{"compound": "Ni(CO)₂⁻ + CO dissociation channel of gas-phase Ni(CO)₃⁻", "method": "ωB97M-V//ωB97X-D3(BJ)", "remark": "not checked against measurements; the double hybrid and the other functionals disagree", "energy of dissociation at 0 K [eV]": 1.71}
{"compound": "RuOF₂⁺ formation from gaseous RuO₂F₂⁺ by neutral loss of O", "method": "ωB97M-V//ωB97X-D3(BJ)", "remark": "not checked against measurements; unsure, as CCSD(T) disagrees; a ground state's spin is unsure", "energy of dissociation at 0 K [eV]": 2.94}
{"compound": "Ir(OH)₂ + OH⁺ product channel in the gas-phase dissociation of Ir(OH)₃⁺", "method": "ωB97M-V//ωB97X-D3(BJ)", "remark": "not checked against measurements; a ground state's spin is unsure; spin-contaminated", "energy of dissociation at 0 K [eV]": 7.42}
{"compound": "gas-phase dissociation TeH(SiMe3)⁺ → Te(SiMe3)⁺ + H", "method": "ωB97M-V//ωB97X-D3(BJ)", "remark": "not checked against measurements", "energy of dissociation at 0 K [eV]": 2.73}
{"compound": "gas-phase dissociation BCl3(NCMe)⁺ → BCl3 + MeCN⁺", "system": "NCMe: acetonitrile", "method": "ωB97M-V//ωB97X-D3(BJ)", "remark": "not checked against measurements", "energy of dissociation at 0 K [eV]": 2.61}
{"compound": "gas-phase dissociation InH2(hmds)⁻ → InH(hmds) + H⁻", "system": "hmds: bis(trimethylsilyl)amido", "method": "ωB97M-V//ωB97X-D3(BJ)", "remark": "not checked against measurements", "energy of dissociation at 0 K [eV]": 3.10}
{"compound": "gas-phase dissociation GaMe2(NCO)⁻ → GaMe(NCO) + CH3⁻", "method": "ωB97M-V//ωB97X-D3(BJ)", "remark": "not checked against measurements", "energy of dissociation at 0 K [eV]": 3.68}
{"compound": "gas-phase dissociation SnMe2(OMe)2⁻ → SnMe2(OMe)⁻ + OCH3", "method": "ωB97M-V//ωB97X-D3(BJ)", "remark": "not checked against measurements", "energy of dissociation at 0 K [eV]": 1.64}
{"compound": "the gas-phase dissociation WCl5(OEt)⁻ → WCl4(OEt)⁻ + Cl", "method": "ωB97M-V//ωB97X-D3(BJ)", "remark": "not checked against measurements; far from the other functionals", "energy of dissociation at 0 K [eV]": 3.10}
{"compound": "gas-phase dissociation SiCpCl⁻ (rearranged) → SiCl + Cp⁻", "method": "ωB97M-V//ωB97X-D3(BJ)", "remark": "not checked against measurements", "energy of dissociation at 0 K [eV]": 1.84}
{"compound": "gas-phase dissociation Nb(NtBu)(OH)2⁺ → Nb(OH)2⁺ + NtBu", "method": "ωB97M-V//ωB97X-D3(BJ)", "remark": "not checked against measurements", "energy of dissociation at 0 K [eV]": 5.20}
{"compound": "gas-phase dissociation AlPhCl⁺ → AlCl⁺ + Ph", "method": "ωB97M-V//ωB97X-D3(BJ)", "remark": "not checked against measurements", "energy of dissociation at 0 K [eV]": 4.35}
{"compound": "gas-phase dissociation InCl2(dmae)⁺ (rearranged) → InCl(dmae) + Cl⁺", "system": "dmae: 2-dimethylaminoethoxo", "method": "ωB97M-V//ωB97X-D3(BJ)", "remark": "not checked against measurements", "energy of dissociation at 0 K [eV]": 8.46}
{"compound": "I atom loss from gas-phase BHI⁻ to give BH⁻", "method": "ωB97M-V//ωB97X-D3(BJ)", "remark": "not checked against measurements", "energy of dissociation at 0 K [eV]": 3.76}
{"compound": "gas-phase dissociation GeCl2(NEtMe)⁺ → GeCl(NEtMe)⁺ + Cl", "method": "ωB97M-V//ωB97X-D3(BJ)", "remark": "not checked against measurements; the ion is at best metastable", "energy of dissociation at 0 K [eV]": 2.90}
{"compound": "gas-phase fragmentation [SbOBr₂]⁺ (rearranged structure) → Br⁺ + SbOBr", "method": "ωB97M-V//ωB97X-D3(BJ)", "remark": "not checked against measurements", "energy of dissociation at 0 K [eV]": 4.16}